Simulation summary

bare Pd(111) surface, surface Pd atom (bonded to 9 Pd, and to Zn of the adsorbate; level with the adsorbate-free surface's top heavy atom; one of 3 alike) beside the adsorbed product of the step ZnEt2 → ZnEt* + Et*, surface coverage 0.95 nm⁻² / r2SCAN ΔSCF on r2SCAN+rVV10 geometries (remark: its lab check passed, but had no case like this; the product may have lower forms) / Pd 3d5/2 core-level binding energy relative to EF (calibrated against one experimental peak) 335.12 eV / palladium 3d5/2 core-electron binding energy shift (ΔCEBE) from the same level in the substrate 0.04 eV / ΔBE_initial(Pd 3d5/2) vs. substrate peak -0.27 eV / final-state term of ΔEB(Pd 3d5/2) relative to the substrate peak 0.31 eV